{"formula": "tetragonal KOF", "sg": "I4mm", "xc": "the Bethe-Salpeter equation for an X-ray absorption spectrum (on r2SCAN's bands)", "cross-section at the first peak of the O K edge by the Bethe-Salpeter equation [Mb]": 7.69}
{"formula": "LiCu3Tc6Te3S8", "sg": "R-3c", "xc": "an optimally tuned hybrid with spin-orbit coupling", "calculated band gap [eV]": 1.43}
{"formula": "Be15CrO16", "sg": "P-4m2", "xc": "r2SCAN+U, with PBEsol+U's ε∞", "static dielectric constant": 7.4}
{"formula": "tetragonal Ag3NdAs", "sg": "P4/nmm", "case": "spin-restricted", "xc": "r2SCAN", "density [g/cm³]": 8.14, "states at Fermi level [per eV per atom]": 0.244}
{"formula": "orthorhombic Cs4Ba3BiC4O12SeF3", "sg": "Pmm2", "xc": "HSE06 with spin-orbit coupling", "spin splitting at the conduction edge in HSE06 [meV]": 379, "linear coefficient of the conduction edge's spin splitting in HSE06 [eV Å]": 9.16, "share of Rashba's pattern in the conduction edge's spins in HSE06 [%]": 60, "share of the conduction edge's spins on one axis in HSE06 [%]": 99, "overall share of the conduction edge's spins on one axis in HSE06 [%]": 99, "valley splitting of the valence edge in HSE06 [meV]": 0.000}
{"formula": "KSrNbWO6", "sg": "Pmmm", "xc": "r2SCAN", "width of the clear window above the lowest plasmon [eV]": 1.95, "width of the hyperbolic range of photon energy [eV]": 0.00, "chroma C*": 107, "lightness L*": 77, "redness a*": 11, "yellowness b*": 106}
{"formula": "rhombohedral MoF3", "sg": "R32", "case": "temperature: 300", "xc": "r2SCAN+U", "remark": "without scattering by spins", "lattice thermal conductivity in its best direction at 300 K by the Boltzmann equation in r2SCAN+U [W/(m K)]": 7.71, "mean lattice thermal conductivity with one isotope of each element at 300 K by the Boltzmann equation in r2SCAN+U [W/(m K)]": 4.77, "lattice thermal conductivity along a at 300 K by the Boltzmann equation in r2SCAN+U [W/(m K)]": 3.23, "lattice thermal conductivity along b at 300 K by the Boltzmann equation in r2SCAN+U [W/(m K)]": 3.23, "lattice thermal conductivity along c at 300 K by the Boltzmann equation in r2SCAN+U [W/(m K)]": 7.71}
{"formula": "tetragonal Cu3Mn (103) surface", "sg": "P4/mmm", "xc": "r2SCAN", "work function [eV]": 4.52}
{"formula": "trigonal WK12O6", "sg": "P-3", "xc": "r2SCAN, from the optical spectrum", "plasma energy of the free electrons [eV]": 2.49}
{"formula": "HBr", "sg": "Pnma", "case": "(012) surface", "xc": "r2SCAN+D4", "surface energy [J/m²]": 0.09}
{"formula": "SrSc2S4", "sg": "Pnma", "xc": "r2SCAN+rVV10", "net magnetic moment [μB per atom]": 0.00}
{"formula": "V2MoSi", "sg": "P42/mmc", "case": "(101) surface", "xc": "r2SCAN", "surface energy [J/m²]": 2.86}